DFT results

Task: estimate the optB86b-vdW on r2SCAN geometries result for vacancy-mediated migration of tungsten in cubic RhAl (Pm-3m) (Al-site species + V_Al pair, chemical-potential range cut off by elemental precipitation or spontaneous vacancies, stability against other compounds not imposed) (remark: the same calculation in r2SCAN missed its lab check; diffusion in real samples may be far faster).
Answer: diffusion activation energy at the equilibrium vacancy concentration under Rh-rich conditions 3.11 eV and diffusion activation energy at the equilibrium vacancy concentration under Al-rich conditions 4.84 eV